GeSiO4 (Pmmm)
functional: DFT-PBE
density: 5.126 g/cm^3
mean distance to the closest neighbouring atom: 1.831 Å
a-axis lattice constant: 2.799 Å
b: 6.166 Å
lattice parameter c: 6.183 Å
⟨d_NN⟩ (Ge site, 6-fold coordination): 1.881 Å